When the (011) surface of CaSn2F6 (P-1) (ending in SnF over F, F and CaF) is calculated with r2SCAN+rVV10, the surface energy is 0.36 J/m².
When the (010) surface of Sc2TaRu3 (Cmmm) (ending in Sc over Ru) is calculated with r2SCAN, the surface energy is 2.09 J/m².
When Mg6Ge2Si (013) (Immm, #71) (terminated by 3 Mg, with Ge2Si beneath) is calculated with r2SCAN, the surface energy is 0.66 J/m².
When a (10-11)-oriented surface of barium iron nitride (Ba3FeN3) (P6_3/m, #176) (Ba-terminated, with Ba and N beneath) is calculated with r2SCAN, the surface energy is 0.55 J/m².
When Ba2LaSbO6 (10-11) (R-3, #148) (terminated by half a layer of La, with O beneath) is calculated with r2SCAN, the surface energy is 1.32 J/m².
We ran r2SCAN+rVV10 on Cd2TeSe (11-20) (R3m, #160) (Cd2TeSe-terminated, with Cd2TeSe beneath) and found that its surface energy is 0.38 J/m².
We ran r2SCAN on the (100) surface of Ru2Si (Pnma) (ending in Ru over Ru and Si) and found that its surface energy is 2.65 J/m².
We ran r2SCAN+U on a (110)-oriented surface of rubidium chromium fluoride (Rb3CrF7) (P4/mbm, #127) (terminated by half a layer of Rb2F2, with Rb beneath) and found that its surface energy is 0.25 J/m².
We ran r2SCAN on a (101)-oriented surface of Ti-Cu compound Ti2Cu3 (I4/mmm, #139) (terminated by half a layer of Cu, with Cu and Ti beneath) and found that its surface energy is 2.17 J/m².
We ran r2SCAN on a (112)-oriented surface of Sr-Ag-Zn compound Sr2AgZn7 (P-4m2, #115) (terminated by 2 Zn, with Sr2AgZn3 beneath) and found that its surface energy is 0.81 J/m².
When orthorhombic LaTiO3 (001) (Pnma, #62) (terminated by 2 O, with O beneath) is calculated with r2SCAN, the surface energy is 1.19 J/m².
When a (010)-oriented surface of nickel boride (Ni3B) (Pnma, #62) (Ni-terminated, with NiB beneath) is calculated with r2SCAN, the surface energy is 2.66 J/m².
We ran r2SCAN on a (013)-oriented surface of manganese aluminum germanide (MnAlGe) (Pnma, #62) (MnAlGe-terminated, with MnAlGe beneath) and found that its surface energy is 0.91 J/m².
We ran r2SCAN on C15 YAl2 (110) (terminated by half a layer of Al, with YAl beneath) and found that its surface energy is 1.42 J/m².
When a (0001)-oriented surface of Ba-Sr-Zn-Sn compound BaSrZn2Sn2 (P-3m1, #164) (terminated by half a layer of Ba, with ZnSn beneath) is calculated with r2SCAN, the surface energy is 0.76 J/m².
We ran r2SCAN+rVV10 on NiC6N2H4Br2 (010) (Pmc2_1, #26) (terminated by H (out of HBr), with C (out of 3 C), H, H, 2 C (out of 3 C), Br (out of HBr) and CN beneath) and found that its surface energy is 0.18 J/m².
When Ba3(BO3)P (10-10) (P6_3/mmc, #194) (terminated by 2 O, with Ba2B beneath) is calculated with r2SCAN, the surface energy is 0.73 J/m².
We ran r2SCAN+rVV10 on a (001)-oriented surface of anorpiment (As2S3) (S-terminated, with As, S, As, S and S beneath) and found that its surface energy is 0.15 J/m².
We ran r2SCAN on a (100)-oriented surface of yttrium ruthenium silicide (YRuSi) (Pnma, #62) (Si-terminated, with Ru beneath) and found that its surface energy is 1.87 J/m².
We ran r2SCAN+U on monoclinic double perovskite Sr2CoWO6 (10-1) (O-terminated, with O and O beneath) and found that its surface energy is 1.12 J/m².
We ran r2SCAN on alpha2-Ti3Al (0001) (Ti3Al-terminated, with Ti3Al beneath) and found that its surface energy is 2.18 J/m².
We ran r2SCAN+rVV10 on the (001) surface of SbAsO4 (P21/m) (ending in Sb over 2 O) and found that its surface energy is 0.26 J/m².
When Cu4P3Se4 (011) (P-1, #2) (Se-terminated, with Cu beneath) is calculated with r2SCAN, the surface energy is 0.11 J/m².
When a (0001)-oriented surface of Pt-Cu-Sn compound PtCuSn2 (P-3m1, #164) (terminated by half a layer of Cu, with Sn beneath) is calculated with r2SCAN, the surface energy is 1.23 J/m².